Calculated properties

Formula & Symmetry & experiment & Functional & Result \\
\hline
W$_4$Mo$_4$CoNi & P1, no. 1 & - & DFT (r2SCAN) & density 13.69 g/cm³; mean distance to the nearest neighbour 2.649 Å; lattice constant a 5.121 Å; lattice constant b 5.122 Å; lattice constant c 6.317 Å; mean distance from Co to its 14 nearest neighbours 2.864 Å \\
BaSnPbTe$_3$ & C2/m, no. 12 & - & DFT (r2SCAN) & density 6.317 g/cm³; mean distance to the nearest neighbour 3.288 Å; lattice constant a 24.58 Å; lattice constant b 4.706 Å; lattice constant c 8.152 Å; β of the conventional cell 109.4 ° \\
Pb$_6$Te$_3$SeS$_2$ & Pmmm, no. 47 & - & hybrid DFT (HSE06) & density 7.869 g/cm³; mean distance to the nearest neighbour 3.084 Å; lattice constant a 4.420 Å; lattice constant b 6.337 Å; lattice constant c 13.33 Å; mean distance from Se to its 6 nearest neighbours 3.077 Å \\
InAl$_4$AsSb$_3$P & Cm, no. 8 & - & hybrid DFT (HSE06) & density 4.253 g/cm³; mean distance to the nearest neighbour 2.529 Å; lattice constant a 22.07 Å; lattice constant b 4.248 Å; lattice constant c 5.999 Å; β of the conventional cell 105.5 ° \\
CdHg$_5$S$_2$Se$_2$Te$_2$ & C2, no. 5 & - & DFT (r2SCAN) & density 7.298 g/cm³; mean distance to the nearest neighbour 2.659 Å; lattice constant a 6.247 Å; lattice constant b 18.57 Å; lattice constant c 6.248 Å; β of the conventional cell 90.04 ° \\
Ta3W2Al6 & Cmmm & - & DFT (r2SCAN) & density 10.21 g/cm³; mean distance to the nearest neighbour 2.631 Å; lattice constant a 4.435 Å; lattice constant b 28.42 Å; lattice constant c 2.768 Å; mean distance from Ta to its 13 nearest neighbours 2.885 Å \\
AlYO3 & C2/m & AlYO3 (orthorhombic perovskite, Pnma): density 5.35 g/cm³ & hybrid DFT (HSE06) & density 4.388 g/cm³; mean distance to the nearest neighbour 1.861 Å; lattice constant a 12.61 Å; lattice constant b 3.224 Å; lattice constant c 6.191 Å; β of the conventional cell 99.64 ° \\
Y$_3$CuZn$_2$ & P4/mmm, no. 123 & - & DFT (r2SCAN) & density 5.798 g/cm³; mean distance to the nearest neighbour 3.040 Å; mean distance from Zn to its 8 nearest neighbours 3.077 Å \\
Mg3Zr3Sc & Cmcm & - & DFT (r2SCAN) & density 4.025 g/cm³; mean distance to the nearest neighbour 3.121 Å; lattice constant a 4.534 Å; lattice constant b 31.43 Å; lattice constant c 4.535 Å; mean distance from Zr to its 12 nearest neighbours 3.194 Å \\
Ta$_2$RuCo$_2$Ni$_3$ & Amm2, no. 38 & - & DFT (r2SCAN) & density 12.62 g/cm³; mean distance to the nearest neighbour 2.564 Å; lattice constant a 3.631 Å; lattice constant b 7.316 Å; lattice constant c 7.502 Å; mean distance from Co to its 12 nearest neighbours 2.596 Å \\
Cu$_3$AgZn$_2$Ge$_2$Se$_8$ & C2, no. 5 & - & DFT (r2SCAN) & density 5.559 g/cm³; mean distance to the nearest neighbour 2.414 Å; lattice constant a 7.944 Å; lattice constant b 11.40 Å; lattice constant c 7.955 Å; β of the conventional cell 90.03 ° \\
Nb$_3$V$_3$IrAu & R3, no. 146 & - & DFT (r2SCAN) & density 10.90 g/cm³; mean distance to the nearest neighbour 2.524 Å; lattice constant a 7.066 Å; lattice constant c 8.676 Å; mean distance from V to its 14 nearest neighbours 2.899 Å; mean distance from Nb to its 14 nearest neighbours 2.913 Å \\